compound & space group & case & theory & remark & substitution energy [eV] \\
\hline
thortveitite-type In2Ge2O7 & C2/m & Cu substituting for Ge, 1 in 6 & PBEsol & - & 6.18 \\
ordered Sn$_{0.6}$Ge$_{0.4}$ & Cm, #8 & substitutional indium on the germanium site (next to 3 Ge and 1 Sn), 1 in 12 & HSE06 & - & 0.05 \\
N$_{6}$WZr$_{3}$ & Cmc2$_{1}$, #36 & substitutional vanadium on the tungsten site, 1 in 4 & PBEsol & - & 0.19 \\
GaNi$_{9}$Sc$_{2}$ & P4/mmm, #123 & substitutional iron on the nickel site (site 3 of 4), 1 in 36 & PBEsol & - & 0.75 \\
BiMgO$_{3}$ & R3, #146 & substitutional sodium on the magnesium site (site 2 of 2), 1 in 8 & HSE06 & - & 3.42 \\
Sn$_{2}$TiV$_{5}$ & P-4m2, #115 & substitutional tantalum on the titanium site, 1 in 4 & r2SCAN & - & 0.34 \\
fcc Fe & Fm-3m, #225 & substitutional aluminum, 1 in 27 & PET-OMat-S (machine-learned potential) & - & -0.66 \\
Se$_{8}$Sn$_{2}$TiV & P1, #1 & substitutional iodine on the selenium site (site 6 of 8), 1 in 16 & r²SCAN+D3(BJ) & doubtful & -0.76 \\
CsCl-type AlRu & - & substitutional cadmium on the ruthenium site, 1 in 16 & optB86b-vdW & doubtful: it includes the strain energy of another functional's geometry & 1.02 \\
Cu2CdSiS4 & Pmn21 & Pt substituting for Cd, 1 in 4 & HSE06 & doubtful: it includes the strain energy of another functional's geometry & 2.47 \\
Hf$_{2}$NiPdSi$_{4}$ & Pm, #6 & substitutional antimony on the silicon site (site 4 of 4), 1 in 16 & PBEsol & - & 0.61 \\
MgTe & Imm2, #44 & substitutional arsenic on the tellurium site, under +0.5% of biaxial strain in the (110) plane, 1 in 16 & MACE-MPA-0 (machine-learned potential) & - & 0.80 \\